Simulation summary

When the aqueous conversion of [Co(C2H4NO2)(OH)(H2O)3]⁺ (octahedral, singlet, ligand bound by 1 amine N and 1 carboxyl O) to [Co(C2H4NO2)(OH)(H2O)3]⁺ (octahedral, quintet, ligand bound by 1 amine N and 1 carboxyl O) (ligand, in any protonation state: glycinate) is calculated with r2SCAN-D4/SMD//B3LYP-D4 with no outer waters (remark: not checked against measurements), the ΔG° at 25 °C is 31.8 kJ mol⁻¹.
When the aqueous conversion of [Ce(C8H4O4)(H2O)8]⁺ (tricapped trigonal prismatic, doublet, ligand bound by 1 carboxyl O) to [Ce(C8H4O4)(H2O)7]⁺ (square antiprismatic, doublet, ligand bound by 1 carboxyl O) (balanced by liquid water; ligand, in any protonation state: phthalate) is calculated with ωB97M-V/SMD//B3LYP-D4 with no outer waters (remark: not checked against measurements), the ΔG° at 25 °C is -2.5 kJ mol⁻¹.
When the aqueous conversion of [MoO2(C2HO4)(C2H2O4)(C2O4)]⁻ (distorted octahedral, singlet, ligand bound by 4 carboxyl O, protonated at carboxyl O ×3) to [MoO2(C2HO4)3]⁻ (octahedral, singlet, ligand bound by 4 carboxyl O, protonated at carboxyl O ×3) (balanced by liquid water; ligand, in any protonation state: oxalate) is calculated with LC-ωPBE-D3(BJ)/SMD//B3LYP-D4 with no outer waters (remark: not checked against measurements), the ΔG° at 25 °C is -2.1 kJ mol⁻¹.
We ran ωB97M-V/SMD//B3LYP-D4 with 12 explicit outer waters and a learned potential's vibrations on the aqueous conversion of [Pb(C5H7O2)(OH)] (trigonal pyramidal, singlet, ligand bound by 2 carbonyl O) to [Pb(C5H7O2)(OH)(H2O)] (seesaw, singlet, ligand bound by 2 carbonyl O) (balanced by liquid water; ligand, in any protonation state: acetylacetonate) (remark: not checked against measurements; unsure by about 10 kJ/mol) and found that its ΔG° at 25 °C is 2.0 kJ mol⁻¹.
When the aqueous conversion of [ReO3(C2HO4)(H2O)2] (distorted octahedral, singlet, ligand bound by 1 carboxyl O, protonated at carboxyl O) to [ReO3(C2HO4)(H2O)] (octahedral, singlet, ligand bound by 2 carboxyl O, protonated at carboxyl O) (balanced by liquid water; ligand, in any protonation state: oxalate) is calculated with LC-ωPBE-D3(BJ)/SMD//B3LYP-D4 with no outer waters (remark: not checked against measurements), the ΔG° at 25 °C is -16.0 kJ mol⁻¹.
We ran ωB97M-V/SMD//B3LYP-D4 with no outer waters on the aqueous conversion of [Mg(C3H3O4)(H2O)4]⁺ (octahedral, singlet, ligand bound by 2 carboxyl O, protonated at carboxyl O) to [Mg(C3H3O4)(H2O)5]⁺ (octahedral, singlet, ligand bound by 1 carboxyl O, protonated at carboxyl O) (balanced by liquid water; ligand, in any protonation state: malonate) (remark: not checked against measurements) and found that its ΔG° at 25 °C is 4.8 kJ mol⁻¹.
We ran LC-ωPBE-D3(BJ)/SMD//B3LYP-D4 with no outer waters on the aqueous conversion of [Zn(C6H18N4)(H2O)2]²⁺ (distorted octahedral, singlet, ligand bound by 4 amine N) to [Zn(C6H18N4)]²⁺ (tetrahedral, singlet, ligand bound by 4 amine N) (balanced by liquid water; ligand, in any protonation state: triethylenetetramine) (remark: not checked against measurements) and found that its ΔG° at 25 °C is -10.0 kJ mol⁻¹.
When the aqueous conversion of [Pt(SO4)(OH)2(H2O)3] (octahedral, singlet, ligand bound by 1 sulfuryl O) to [Pt(HSO4)(OH)3(H2O)2] (octahedral, singlet, ligand bound by 1 sulfuryl O, protonated at sulfuryl O) (balanced by liquid water; ligand, in any protonation state: sulfate) is calculated with LC-ωPBE-D3(BJ)/SMD//B3LYP-D4 with no outer waters (remark: not checked against measurements), the ΔG° at 25 °C is 3.3 kJ mol⁻¹.
When the aqueous conversion of [Sr(C2H4NO2)(OH)(H2O)6] (distorted dodecahedral, singlet, ligand bound by 1 carboxyl O) to [Sr(C2H4NO2)(OH)(H2O)4] (octahedral, singlet, ligand bound by 1 carboxyl O) (balanced by liquid water; ligand, in any protonation state: glycinate) is calculated with LC-ωPBE-D3(BJ)/SMD//B3LYP-D4 with no outer waters (remark: not checked against measurements), the ΔG° at 25 °C is -1.9 kJ mol⁻¹.
When the aqueous conversion of [In(C4H4O6)(OH)(H2O)4] (octahedral, singlet, ligand bound by 1 carboxyl O, protonated at alcohol O ×2) to [In(C4H4O6)(OH)(H2O)3] (octahedral, singlet, ligand bound by 1 alcohol OH and 1 carboxyl O, protonated at alcohol O and coordinated alcohol O) (balanced by liquid water; ligand, in any protonation state: L-tartrate) is calculated with r2SCAN-D4/SMD//B3LYP-D4 with no outer waters (remark: not checked against measurements), the ΔG° at 25 °C is 10.5 kJ mol⁻¹.
When the aqueous conversion of [Zr(C9H6NO)(OH)(H2O)4]²⁺ (distorted pentagonal bipyramidal, singlet, ligand bound by 1 phenolic O and 1 ring N) to [Zr(C9H7NO)(OH)2(H2O)4]²⁺ (pentagonal bipyramidal, singlet, ligand bound by 1 phenolic O, protonated at ring N) (balanced by liquid water; ligand, in any protonation state: 8-hydroxyquinolinate) is calculated with ωB97M-V/SMD//B3LYP-D4 with no outer waters (remark: not checked against measurements), the ΔG° at 25 °C is 12.7 kJ mol⁻¹.
When the aqueous conversion of [Cd(C2H4NO2)2(H2O)2] (distorted octahedral, singlet, ligand bound by 2 amine N and 2 carboxyl O) to [Cd(C2H4NO2)2(H2O)] (trigonal bipyramidal, singlet, ligand bound by 2 amine N and 2 carboxyl O) (balanced by liquid water; ligand, in any protonation state: glycinate) is calculated with LC-ωPBE-D3(BJ)/SMD//B3LYP-D4 with no outer waters (remark: not checked against measurements), the ΔG° at 25 °C is -0.8 kJ mol⁻¹.
When the aqueous conversion of [Cu(NH3)5(H2O)]³⁺ (octahedral, triplet) to [Cu(NH3)5(H2O)]³⁺ (octahedral, singlet) is calculated with LC-ωPBE-D3(BJ)/SMD//B3LYP-D4 with no outer waters (remark: not checked against measurements), the ΔG° at 25 °C is 0.2 kJ mol⁻¹.
We ran LC-ωPBE-D3(BJ)/SMD//B3LYP-D4 with no outer waters on the aqueous conversion of [Sb(H2PO4)2(OH)(H2O)] (seesaw, singlet, ligand bound by 2 phosphoryl O, protonated at phosphoryl O ×4) to [Sb(H2PO4)2(OH)(H2O)2] (square pyramidal, singlet, ligand bound by 2 phosphoryl O, protonated at phosphoryl O ×4) (balanced by liquid water; ligand, in any protonation state: phosphate) (remark: not checked against measurements) and found that its ΔG° at 25 °C is 3.2 kJ mol⁻¹.
When the aqueous conversion of [Sn(C2H8N2)(C2H9N2)(OH)]²⁺ (seesaw, singlet, ligand bound by 3 amine N, protonated at amine N) to [Sn(C2H8N2)2]²⁺ (seesaw, singlet, ligand bound by 4 amine N) (balanced by liquid water; ligand, in any protonation state: ethylenediamine) is calculated with ωB97M-V/SMD//B3LYP-D4 with 12 explicit outer waters and a learned potential's vibrations (remark: not checked against measurements; unsure by about 10 kJ/mol), the ΔG° at 25 °C is 3.0 kJ mol⁻¹.
We ran r2SCAN-D4/SMD//B3LYP-D4 with no outer waters on the aqueous conversion of [Ba(C2H3O2)(H2O)8]⁺ (tricapped trigonal prismatic, singlet, ligand bound by 1 carboxyl O) to [Ba(C2H3O2)(H2O)7]⁺ (tricapped trigonal prismatic, singlet, ligand bound by 2 carboxyl O) (balanced by liquid water; ligand, in any protonation state: acetate) (remark: not checked against measurements) and found that its ΔG° at 25 °C is -2.6 kJ mol⁻¹.
We ran ωB97M-V/SMD//B3LYP-D4 with no outer waters on the aqueous conversion of [Mn(C4H5O6)(H2O)4]⁺ (octahedral, sextet, ligand bound by 1 alcohol OH and 1 carboxyl O, protonated at alcohol O, carboxyl O and coordinated alcohol O) to [Mn(C4H5O6)(H2O)5]⁺ (octahedral, sextet, ligand bound by 1 carboxyl O, protonated at alcohol O ×2 and carboxyl O) (balanced by liquid water; ligand, in any protonation state: L-tartrate) (remark: not checked against measurements) and found that its ΔG° at 25 °C is 1.1 kJ mol⁻¹.
When the aqueous conversion of [Zr(C2H3O2)2(OH)3]⁻ (pentagonal bipyramidal, singlet, ligand bound by 4 carboxyl O) to [Zr(C2H3O2)2(OH)3(H2O)]⁻ (octahedral, singlet, ligand bound by 2 carboxyl O) (balanced by liquid water; ligand, in any protonation state: acetate) is calculated with ωB97M-V/SMD//B3LYP-D4 with 12 explicit outer waters and a learned potential's vibrations (remark: not checked against measurements; unsure by about 10 kJ/mol), the ΔG° at 25 °C is 1.0 kJ mol⁻¹.
When the aqueous conversion of [Ce(C10H13N2O8)(H2O)2] (distorted dodecahedral, doublet, ligand bound by 2 amine N and 4 carboxyl O, protonated at carboxyl O) to [Ce(C10H13N2O8)] (octahedral, doublet, ligand bound by 2 amine N and 4 carboxyl O, protonated at carboxyl O) (balanced by liquid water; ligand, in any protonation state: ethylenediaminetetraacetate) is calculated with PBE0-D3(BJ)/SMD//B3LYP-D4 with no outer waters (remark: not checked against measurements), the ΔG° at 25 °C is 10.7 kJ mol⁻¹.
When the aqueous conversion of [Ti(C2O4)2(OH)(H2O)]⁻ (distorted octahedral, singlet, ligand bound by 4 carboxyl O) to [Ti(C2O4)2(OH)(H2O)2]⁻ (pentagonal bipyramidal, singlet, ligand bound by 4 carboxyl O) (balanced by liquid water; ligand, in any protonation state: oxalate) is calculated with r2SCAN-D4/SMD//B3LYP-D4 with no outer waters (remark: not checked against measurements), the ΔG° at 25 °C is 19.6 kJ mol⁻¹.
We ran LC-ωPBE-D3(BJ)/SMD//B3LYP-D4 with no outer waters on the aqueous conversion of [Pd(C2H6NO)(H2O)2]⁺ (square planar, singlet, ligand bound by 1 alcohol O and 1 amine N) to [Pd(C2H7NO)(OH)(H2O)2]⁺ (square planar, singlet, ligand bound by 1 amine N, protonated at alcohol O) (balanced by liquid water; ligand, in any protonation state: ethanolamine) (remark: not checked against measurements) and found that its ΔG° at 25 °C is 16.7 kJ mol⁻¹.
When the aqueous conversion of [Hf(HPO4)(H2PO4)(OH)3(H2O)]²⁻ (distorted octahedral, singlet, ligand bound by 2 phosphoryl O, protonated at phosphoryl O ×3) to [Hf(HPO4)2(OH)2]²⁻ (octahedral, singlet, ligand bound by 4 phosphoryl O, protonated at phosphoryl O ×2) (balanced by liquid water; ligand, in any protonation state: phosphate) is calculated with ωB97M-V/SMD//B3LYP-D4 with no outer waters (remark: not checked against measurements), the ΔG° at 25 °C is -0.5 kJ mol⁻¹.
We ran r2SCAN-D4/SMD//B3LYP-D4 with no outer waters on the aqueous conversion of [Hg(C3H4N2)2(H2O)2]²⁺ (distorted seesaw, singlet, ligand bound by 2 ring N, protonated at ring N ×2) to [Hg(C3H4N2)2(H2O)]²⁺ (T-shaped, singlet, ligand bound by 2 ring N, protonated at ring N ×2) (balanced by liquid water; ligand, in any protonation state: pyrazole) (remark: not checked against measurements) and found that its ΔG° at 25 °C is 4.9 kJ mol⁻¹.
When the aqueous conversion of [Sn(C6H4O7)(H2O)]²⁻ (distorted seesaw, singlet, ligand bound by 1 alcohol O and 2 carboxyl O) to [Sn(C6H4O7)(H2O)]²⁻ (trigonal pyramidal, singlet, ligand bound by 1 alcohol O and 1 carboxyl O) (ligand, in any protonation state: citrate) is calculated with ωB97M-V/SMD//B3LYP-D4 with no outer waters (remark: not checked against measurements), the ΔG° at 25 °C is 33.6 kJ mol⁻¹.
We ran ωB97M-V/SMD//B3LYP-D4 with 12 explicit outer waters and a learned potential's vibrations on the aqueous conversion of [Ag(C3H3O4)(H2O)3] (tetrahedral, singlet, ligand bound by 1 carboxyl O, protonated at carboxyl O) to [Ag(C3H3O4)(H2O)2] (T-shaped, singlet, ligand bound by 1 carboxyl O, protonated at carboxyl O) (balanced by liquid water; ligand, in any protonation state: malonate) (remark: not checked against measurements; unsure by about 10 kJ/mol) and found that its ΔG° at 25 °C is 17.0 kJ mol⁻¹.
We ran r2SCAN-D4/SMD//B3LYP-D4 with no outer waters on the aqueous conversion of [Ru(C3H2O4)2(OH)(H2O)]²⁻ (octahedral, doublet, ligand bound by 4 carboxyl O) to [Ru(C3H2O4)2(OH)(H2O)2]²⁻ (octahedral, doublet, ligand bound by 3 carboxyl O) (balanced by liquid water; ligand, in any protonation state: malonate) (remark: not checked against measurements) and found that its ΔG° at 25 °C is 21.1 kJ mol⁻¹.
We ran PBE0-D3(BJ)/SMD//B3LYP-D4 with no outer waters on the aqueous conversion of [Sc(C2H4NO2)2(H2O)3]⁺ (capped octahedral, singlet, ligand bound by 2 amine N and 2 carboxyl O) to [Sc(C2H4NO2)2(H2O)4]⁺ (dodecahedral, singlet, ligand bound by 2 amine N and 2 carboxyl O) (balanced by liquid water; ligand, in any protonation state: glycinate) (remark: not checked against measurements) and found that its ΔG° at 25 °C is 14.7 kJ mol⁻¹.
When the aqueous conversion of [Ta(C6H5O3)(OH)4] (distorted octahedral, singlet, ligand bound by 1 carbonyl O and 1 phenolic O) to [TaO(C6H5O3)(OH)2] (square pyramidal, singlet, ligand bound by 1 carbonyl O and 1 phenolic O) (balanced by liquid water; ligand, in any protonation state: maltolate) is calculated with ωB97M-V/SMD//B3LYP-D4 with no outer waters (remark: not checked against measurements), the ΔG° at 25 °C is 17.8 kJ mol⁻¹.
When the aqueous conversion of [Co(C2H2N3)(C2H3N3)(H2O)4]⁺ (octahedral, quartet, ligand bound by 2 ring N, protonated at ring N) to [Co(C2H3N3)2(OH)(H2O)]⁺ (tetrahedral, quartet, ligand bound by 2 ring N, protonated at ring N ×2) (balanced by liquid water; ligand, in any protonation state: 1,2,4-triazole) is calculated with ωB97M-V/SMD//B3LYP-D4 with no outer waters (remark: not checked against measurements), the ΔG° at 25 °C is 20.6 kJ mol⁻¹.
When the aqueous conversion of [Bi(SO4)(OH)(H2O)6] (square antiprismatic, singlet, ligand bound by 1 sulfuryl O) to [Bi(SO4)(OH)(H2O)4] (pentagonal bipyramidal, singlet, ligand bound by 2 sulfuryl O) (balanced by liquid water; ligand, in any protonation state: sulfate) is calculated with ωB97M-V/SMD//B3LYP-D4 with 12 explicit outer waters and a learned potential's vibrations (remark: not checked against measurements; unsure by about 10 kJ/mol), the ΔG° at 25 °C is 5.0 kJ mol⁻¹.
We ran LC-ωPBE-D3(BJ)/SMD//B3LYP-D4 with no outer waters on the aqueous conversion of [RuO2(C6H6O7)(H2O)] (trigonal bipyramidal, triplet, ligand bound by 1 alcohol O and 1 carboxyl O, protonated at carboxyl O ×2) to [RuO2(C6H6O7)(H2O)2] (octahedral, triplet, ligand bound by 1 alcohol O and 1 carboxyl O, protonated at carboxyl O ×2) (balanced by liquid water; ligand, in any protonation state: citrate) (remark: not checked against measurements) and found that its ΔG° at 25 °C is 34.3 kJ mol⁻¹.
We ran PBE0-D3(BJ)/SMD//B3LYP-D4 with no outer waters on the aqueous conversion of [Zr(C6H5O)(OH)3(H2O)2] (distorted octahedral, singlet, ligand bound by 1 phenolic O) to [Zr(C6H5O)(OH)3(H2O)] (trigonal bipyramidal, singlet, ligand bound by 1 phenolic O) (balanced by liquid water; ligand, in any protonation state: phenolate) (remark: not checked against measurements) and found that its ΔG° at 25 °C is 14.6 kJ mol⁻¹.